| formula | space group | functional | colour CIELAB (L*) | colour CIELAB (a*) | colour CIELAB (b*) | colour CIELAB (C*) |
|---|---|---|---|---|---|---|
| Au$_{2}$Ca$_{5}$Ge | I4/mcm | r²SCAN | 78 | 0.00 | 5 | 5 |
| Zn$_{2}$Pd$_{4}$MgLa | R$\bar{3}$m | r²SCAN | 82 | 4 | 11 | 11 |
| Hf3Ga5 | Cmcm | r²SCAN | 76 | 1 | -1 | 1 |
| TaPd4Cu | C2/m | r²SCAN | 80 | 1 | 3 | 3 |